Simulation summary

formula, case, theory, remark, "EB(W 4f7/2) (EF = 0, calibrated to one experimental line) [eV]", W 4f7/2 binding energy shift relative to the substrate peak [eV]
bare W(110), "surface W atom (bonded to 10 W, and to 2 C and Co of the adsorbate; 0.1 Å below the adsorbate-free surface's top heavy atom; one of 2 alike) beside the adsorbed product of the step CCTBA → CO* + C11H10Co2O5* (CCTBA dissociates at its Co-C bond), coverage 0.88 per nm²", PBEsol ΔSCF on r²SCAN+rVV10 geometries, "its lab check passed, but had no case like this; the product may have lower forms", 31.25, -0.15